Compound  System  Functional  Remark  Fermi level, counted upwards from the conduction band minimum, at which the ion takes two electrons and parts into a neutral O vacancy and a distant ion (charge +1) [eV]
F_O in amorphous In-Ga-Zn-O (In:Ga:Zn = 2:3:1)  at an O position whose bonds measured 1.84 and 1.85 Å to Ga and 2.16 Å to In before the defect was introduced  HSE06 (relaxed in HSE06)  a learned potential made the glass; not checked against measurements; one site in one model  0.40
Cl_O in amorphous In-Ga-Zn-O (In:Ga:Zn = 4:2:3)  O site, first coordination shell in the undefected structure: 3 In at 2.05, 2.10, 2.11 Å  HISS  a learned potential made the glass; not checked against measurements; one site in one model; includes a lasting rearrangement of the glass  0.29
F_O in amorphous In-Ga-Zn-O (In:Ga:Zn = 3:1:2)  O site, first coordination shell in the undefected structure: 3 In at 2.03, 2.05, 2.08 Å  HSE06 (relaxed in HSE06)  a learned potential made the glass; not checked against measurements; one site in one model  0.29
O-site F dopant in a-InGaZnO₄  threefold O site in the pristine host, with Ga at 1.89 Å, Zn at 1.95 Å and In at 2.12 Å  DFT-r2SCAN  a learned potential made the glass; not checked against measurements; one site in one model  0.96
F_O in amorphous In-Ga-Zn-O (In:Ga:Zn = 5:1:3)  threefold O site in the pristine host, with Ga at 1.79 Å, Zn at 1.88 Å and In at 2.10 Å  DD-PBE0  a learned potential made the glass; not checked against measurements; one site in one model  0.38
F_O in amorphous In-Ga-Zn-O (In:Ga:Zn = 2:1:2)  O site with d(O–Zn) = 2.01 Å and d(O–In) = 2.08, 2.19, 2.24 Å in the defect-free cell  HSE06 (relaxed in HSE06)  a learned potential made the glass; not checked against measurements; one site in one model  0.52
Cl on O's site in amorphous In-Ga-Zn oxide (In:Ga:Zn = 1:3:6)  at an O site originally bonded to Ga at 1.82 Å, Zn at 1.87 Å, Zn at 1.94 Å  HISS  a learned potential made the glass; not checked against measurements; one site in one model  -0.66
F on O's site in amorphous In-Zn oxide (In:Zn = 1:5)  at an O site originally bonded to Zn at 1.98 Å, Zn at 2.01 Å, In at 2.16 Å, In at 2.23 Å  HSE06 (relaxed in HSE06)  a learned potential made the glass; not checked against measurements; one site in one model  0.61